optB88-vdW//r2SCAN+rVV10 predicts that the reaction N-H* + Hf(NMe2)4 → N-Hf(NMe2)3* + HNMe2 (Hf(NMe2)4 = tetrakis(dimethylamido)hafnium) at a full inhibitor layer of dichlorodimethylsilane (bound by SiMe2Cl2 + H* → SiC2H6Cl* + HCl; 2.6 per nm²), less one molecule per cell, on a-Si3N4 with 4.3 NH2/nm² and 4.3 NH/nm² (1.16 nm² of surface per supercell) (remark: not checked against measurements; its edge-sharing tetrahedra may be unusually reactive; one patch of a glass that a learned potential made; the slab has a lower form) has an apparent activation energy relative to the separated reactants of -0.07 eV, a surface reaction barrier starting from the adsorbed state of 1.07 eV, a change in transition-state energy due to the inhibitor (inhibited − uninhibited, most favorable site on each) of 0.87 eV, an E(adsorbed products) − E(separated reactants) of -1.20 eV and a ΔE_rxn (separated reactants → separated products) of -0.70 eV.